the gas-phase ion-pair formation e⁻ + SiMe3(OEt) → SiMe3⁺ + OEt⁻ + e⁻ | CCSD(T)//ωB97X-D3(BJ) (remark: not checked against measurements) | thermochemical reaction threshold ΔE(0 K): 9.71 eV
gas-phase ion-pair formation e⁻ + SbH2(NMe2) → SbH2⁻ + NMe2⁺ + e⁻ | ωB97M-V//ωB97X-D3(BJ) (remark: not checked against measurements; a ground state's spin is unsure; the ion is taken intact, though it has a lower isomer) | thermochemical reaction threshold ΔE(0 K): 9.51 eV
gas-phase dissociative electron attachment e⁻ + SnMe3(dmp) → SnMe2(dmp)⁻ (rearranged) + CH3, dmp: 3-dimethylaminopropyl | PBE0-D3(BJ)//ωB97X-D3(BJ) (remark: not checked against measurements) | thermochemical reaction threshold ΔE(0 K): 1.37 eV
reaction RhHCl2(g) + e⁻ → RhCl2(g) + H⁻(g) | r2SCAN-D4//ωB97X-D3(BJ) (remark: not checked against measurements; a ground state's spin is unsure) | thermochemical reaction threshold ΔE(0 K): 1.89 eV
reaction AsOF2(g) + e⁻ → AsOF⁻(g) + F(g) | B2GP-PLYP-D3(BJ)//ωB97X-D3(BJ) (remark: not checked against measurements) | thermochemical reaction threshold ΔE(0 K): 0.93 eV
the gas-phase dissociative electron attachment e⁻ + IrCp(CO)(NMe3) → Ir(CO)(NMe3) + Cp⁻ | PBE0-D3(BJ)//ωB97X-D3(BJ) (remark: not checked against measurements) | thermochemical reaction threshold ΔE(0 K): 1.26 eV
gas-phase ion-pair formation e⁻ + SbPhCl2 → SbCl2⁻ + Ph⁺ + e⁻ | r2SCAN-D4//ωB97X-D3(BJ) (remark: not checked against measurements; a ground state's spin is unsure) | thermochemical reaction threshold ΔE(0 K): 9.19 eV
gas-phase dissociative ionization e⁻ + Hf(NEtMe) → Hf⁺ + NEtMe + 2 e⁻ | ωB97M-V//ωB97X-D3(BJ) (remark: not checked against measurements; spin-contaminated; an atom's spin-orbit lowering may be too small) | thermochemical reaction threshold ΔE(0 K): 10.28 eV
gas-phase dissociative ionization e⁻ + ZnEt(NEtMe) → ZnEt⁺ + NEtMe + 2 e⁻ | B2GP-PLYP-D3(BJ)//ωB97X-D3(BJ) (remark: not checked against measurements) | thermochemical reaction threshold ΔE(0 K): 9.90 eV
gas-phase ion-pair formation e⁻ + AlF3(thf) → AlF3⁻ + THF⁺ + e⁻, thf: tetrahydrofuran | PBE0-D3(BJ)//ωB97X-D3(BJ) (remark: not checked against measurements) | thermochemical reaction threshold ΔE(0 K): 9.62 eV
the gas-phase ion-pair formation e⁻ + In(NMe2) → In⁺ + NMe2⁻ + e⁻ | B2GP-PLYP-D3(BJ)//ωB97X-D3(BJ) (remark: not checked against measurements) | thermochemical reaction threshold ΔE(0 K): 7.83 eV
gas-phase dissociative ionization e⁻ + AlCpH → AlCp + H⁺ + 2 e⁻ | r2SCAN-D4//ωB97X-D3(BJ) (remark: not checked against measurements) | thermochemical reaction threshold ΔE(0 K): 15.00 eV